Compound, Space group, Case, Theory, Remark, Result
alpha-quartz SiO2, P3221, "Zr on Si's site next to interstitial Li, net spin 1 μB at charge 0 and 0 μB at charge -1", HISS, -, mass-weighted atomic displacement between the relaxed 0 and -1 charge states 10.84 amu^½ Å; maximum displacement of any atom between the q = 0 and q = -1 geometries 1.63 Å
interstitial hydrogen near the interface between amorphous Al2O3 and bixbyite In2O3(001), -, "site in a-Al2O3 at 4.9 Å from interface no. 2, bound to 1 O in the +1 state and to 2 Al in the -1 state", HSE06, one site in one model; one charge is only metastable; this method missed its lab check; includes rebonding, ΔQ between the relaxed geometries of charge states +1 and 0 10.2 amu^½ Å
wurtzite GaN, "P63mc, No. 186", "complex of a Ca dopant on a Ga site and a Be dopant on a Ga site (CaGa–BeGa), spin magnetic moments of 1 and 0 μB in charge states -1 and -2, respectively", HSE06, the pair isn't bound at some charges, mass-weighted atomic displacement between the relaxed -1 and -2 charge states 1.70 amu^½ Å; maximum displacement of any atom between the q = -1 and q = -2 geometries 0.13 Å
rutile SnO2, -, "Au dopant on a Sn site (AuSn), spin magnetic moments of 1 and 2 μB in charge states 0 and -1, respectively", r2SCAN, the spin is unsure; one charge would lose its carrier to a band, mass-weighted atomic displacement between the relaxed 0 and -1 charge states 1.68 amu^½ Å; maximum displacement of any atom between the q = 0 and q = -1 geometries 0.13 Å
diamond (C), -, "complex of a monovacancy and a substitutional Be atom (VC–BeC), spin magnetic moments of 2 and 1 μB in charge states -2 and -3, respectively", HISS, an unsure charge correction, mass-weighted atomic displacement between the relaxed -2 and -3 charge states 0.64 amu^½ Å; maximum displacement of any atom between the q = -2 and q = -3 geometries 0.17 Å
4H-SiC, "P63mc, No. 186", "complex of a Si vacancy and a Sc dopant on a Si site (VSi–ScSi), on two quasi-cubic Si lattice sites, total spin moment 2 μB in the -1 charge state and 3 μB in the -2 charge state, a metastable rather than ground state in the -2 charge state", r2SCAN, the same atoms are lower as another defect; the spin is unsure; the pair isn't bound at some charges, mass-weighted atomic displacement between the relaxed -1 and -2 charge states 3.69 amu^½ Å; maximum displacement of any atom between the q = -1 and q = -2 geometries 0.64 Å
diamond cubic Si, -, "complex of a substitutional Te atom and a substitutional Bi atom (TeSi–BiSi), spin magnetic moments of 1 and 0 μB in charge states +2 and +1, respectively", DD-r²SCAN, one charge is never the lowest (negative U); it has rearranged away from the named sites; the pair isn't bound at some charges, mass-weighted atomic displacement between the relaxed +2 and +1 charge states 9.02 amu^½ Å; maximum displacement of any atom between the q = +2 and q = +1 geometries 0.59 Å
bixbyite In2O3, -, "Se dopant on an O site (SeO), spin magnetic moments of 1 and 0 μB in charge states +5 and +4, respectively", HISS, it has rearranged away from the named sites; one charge is never the lowest (negative U); an unsure charge correction, mass-weighted atomic displacement between the relaxed +5 and +4 charge states 4.44 amu^½ Å; maximum displacement of any atom between the q = +5 and q = +4 geometries 0.30 Å
BN, "F-43m, No. 216", "Fe dopant on a B site (FeB), total spin moment of 0 μB in the +1 charge state and 1 μB in the 0 charge state, with a metastable structure in the 0 charge state", r2SCAN, -, mass-weighted atomic displacement between the relaxed +1 and 0 charge states 0.82 amu^½ Å; maximum displacement of any atom between the q = +1 and q = 0 geometries 0.09 Å
HfO2, Pca21, "C on O's site, on the O site with 3 Hf neighbours at a mean 2.10 Å, net spin 0 μB at charge 0 and 1 μB at charge -1, in a metastable form at charge -1", DD-r²SCAN, -, mass-weighted atomic displacement between the relaxed 0 and -1 charge states 5.81 amu^½ Å; maximum displacement of any atom between the q = 0 and q = -1 geometries 0.64 Å
zinc-blende GaP, F-43m, "Rh on Ga's site, net spin 2 μB at charge 0 and 3 μB at charge -1, in a metastable form at charge 0", HISS, -, mass-weighted atomic displacement between the relaxed 0 and -1 charge states 1.94 amu^½ Å; maximum displacement of any atom between the q = 0 and q = -1 geometries 0.13 Å
hexagonal La2O3, "P-3m1, No. 164", "Co dopant on a La site (CoLa), spin magnetic moments of 4 and 3 μB in charge states 0 and -1, respectively", r2SCAN, -, mass-weighted atomic displacement between the relaxed 0 and -1 charge states 2.37 amu^½ Å; maximum displacement of any atom between the q = 0 and q = -1 geometries 0.19 Å
2H-MoS2, -, "N dopant on a S site (NS), spin magnetic moments of 1 and 0 μB in charge states 0 and -1, respectively", HISS, -, mass-weighted atomic displacement between the relaxed 0 and -1 charge states 0.62 amu^½ Å; maximum displacement of any atom between the q = 0 and q = -1 geometries 0.04 Å
near-interface O interstitial in the m-HfO2(001)/a-SiO2 stack, -, "6.3 Å into the monoclinic HfO2 from interface 1, bonded to 3 Hf + 1 O at charge +2, bonded to 3 Hf at charge -2", HSE06, one site in one model; a metastable level; this method missed its lab check; includes rebonding, ΔQ between the relaxed geometries of charge states +2 and +1 4.9 amu^½ Å
α-Al2O3, "R-3c, No. 167", "Au dopant on an Al site (AuAl), spin magnetic moments of 0 and 1 μB in charge states +2 and +1, respectively", HISS, -, mass-weighted atomic displacement between the relaxed +2 and +1 charge states 1.58 amu^½ Å; maximum displacement of any atom between the q = +2 and q = +1 geometries 0.17 Å
wurtzite AlN, P63mc, "As on Al's site, net spin 1 μB at charge -1 and 0 μB at charge -2", DD-r²SCAN, one charge is never the lowest (negative U), mass-weighted atomic displacement between the relaxed -1 and -2 charge states 1.85 amu^½ Å; maximum displacement of any atom between the q = -1 and q = -2 geometries 0.23 Å